First-principles data

compound & space group & functional & result \\
\hline
BeCN2 & Pbcm & AFQMC on cohesion (with the RPA's size correction) & atomisation energy per atom calculated with AFQMC 5.74 eV per atom; relative correlation contribution to the cohesive energy 35 % \\
BaAgAs & P6$_{3}$/mmc & r2SCAN meta-GGA & enthalpy of formation -0.95 eV per atom \\
NiSnS & P213 & DFT (PBE) & volume 17.3 Å^3/atom \\
Li$_{4}$PbO$_{4}$ & Cmcm & HSE06 hybrid DFT & calculated energy gap 3.01 eV \\
MnRh2Al4 & R-3m & r2SCAN meta-GGA & enthalpy of formation -0.81 eV per atom \\
ScCo$_{4}$Pd & P$\bar{6}$m2 & r2SCAN meta-GGA & highest magnetic moment on any atom 1.97 μB; magnetic polarization J 0.93 T; modulus of the electron spin polarization P(E$_{F}$) 69 %; energetic preference for ferromagnetism over the lowest-lying alternative ordering 65 meV per magnetic atom \\
calcite-type FeBO$_{3}$ & R$\bar{3}$c & PBE+U & enthalpy of formation -2.17 eV per atom \\
TlReO4 & I41/amd & PBEsol, harmonic & lowest Γ-point optical phonon frequency (PBEsol, negative if imaginary) 13 1/cm; PBEsol wavenumber of the highest mode at q = 0 with no LO-TO correction 975 1/cm; min ω$_{ph}$(q) over cell-doubling q (PBEsol, < 0 if imaginary) 11 1/cm; most negative imaginary-mode wavenumber calculated with the PBEsol functional (0 if none) 0 1/cm; PBEsol highest phonon frequency ω$_{max}$ 976 1/cm; average phonon frequency (PBEsol) 318 1/cm \\